Ti4MnFe (P4/mmm) by DFT-r2SCAN → ε2^inter(0.5 eV) 35, ε2^inter(0.75 eV) 41, ε2^inter(1 eV) 31, ε2^inter(1.25 eV) 33, ε2^inter(1.5 eV) 31, ε2^inter(2 eV) 26
Sr2YNpO6 (P21/c) by DFT-r2SCAN → net magnetic moment μ 0.00 Bohr magnetons per atom
NbPt8Zn2 (C2/m) by DFT-r2SCAN → average QTAIM charge of Nb 1.74 e, average QTAIM charge of Pt -0.39 e, average QTAIM charge of Zn 0.71 e
CrFe (P4/nmm) by DFT-r2SCAN → mean Cr Bader volume 12.1 Å³, mean Fe Bader volume 12.6 Å³